DFT results

gaseous RuCpEt(CO) (name: carbonyl(cyclopentadienyl)(ethyl)ruthenium) was studied in ωB97M-V//ωB97X-D3(BJ) (remark: not checked against measurements), where its IP_vert equals 7.54 eV, its adiabatic IE equals 7.04 eV, its EA_ad (rearranged anion structure) equals 0.69 eV and its vertical detachment energy of the rearranged negative ion equals 1.71 eV.